First-principles data

When the etch step (*N)3Si(NH2) + HCl(g) → (*N)3SiCl + NH3(g) (HCl replacing NH2) on β-Si3N4(10-10) with 4.5 NH2 and 4.5 NH per nm² (1.32 nm² cell) is calculated with RPBE//r2SCAN+rVV10 (remark: r2SCAN+rVV10 missed its lab check on barriers; a higher saddle may lie on the way; a lower path may exist; the saddle covers only a later part of the step; the saddle covers only part of the step), the reverse barrier from the adsorbed products is 0.79 eV.
We ran rev-vdW-DF2//r2SCAN+rVV10 on the etch step (*Si)SiBr3 + HBr(g) → *SiH + SiBr4(g) (HBr breaking the last Si-Si back bond; once the site has reacted with 2 HBr) on H/Si(111) at a coverage of one H on every top-layer Si atom (1.15 nm² supercell) (remark: r2SCAN+rVV10 missed its lab check on barriers; may include the relief of strain in an etched pit) and found that its reverse barrier from the adsorbed products is 2.60 eV.
When near-interface V_O, SiO2 on Si-strained Si0.5Ge0.5(001) (2.0 Å into the amorphous SiO2 from interface 1, total charge 0, reaction: Si-Si + HF → Si-F + H-Si) is calculated with r²SCAN (remark: one path at one site in one model; an end point may not be fully relaxed; more than one step, with one saddle converged; the path dips below its end; the products have a lower arrangement; not checked against measurements), the reverse barrier is 1.68 eV.
We ran RPBE//r2SCAN+rVV10 on the etch step (*Si)SiCl3 + *Ge-Cl → *Si-*Ge + SiCl4(g), where the two that stay were already bonded before the step (SiCl4 leaving, with a neighbour's Cl; once the site has reacted with 2 HCl) on (2×1) Si0.5Ge0.5(100) with one chlorine atom chemisorbed on each atom of the surface dimers (before its 2.38 Å bond breaks, the reacting Si has bonded neighbors Cl at 2.04, 2.04, 2.04 Å and Si at 2.38 Å, simulation cell area 1.22 nm²) (remark: r2SCAN+rVV10 missed its lab check on barriers; includes the strain of a crowded layer; may include the relief of strain in an etched pit; one random arrangement of the alloy) and found that its reverse barrier from the adsorbed products is 1.30 eV.
When the reaction Zr-O-H* + InMe3 → Zr-O-InMe2* + CH4 (next cycle's ligand exchange; following O-H* + ZrCl4 → O-ZrCl3* + HCl and then O-ZrCl3* + H2O → O-ZrCl2(OH)* + HCl and then O-ZrCl2(OH)* + H2O → O-ZrCl(OH)2* + HCl and then O-ZrCl(OH)2* + H2O → O-Zr(OH)3* + HCl; the grafted Zr is bonded to one O and one OH of the surface) on α-cristobalite SiO2(101) with 4.9 single silanols per nm² (1.63 nm² cell) is calculated with HSE06-D3(BJ)//r2SCAN+rVV10 (remark: r2SCAN+rVV10 missed its lab check on barriers; other bonds change too), the reverse barrier from the adsorbed products is 1.49 eV.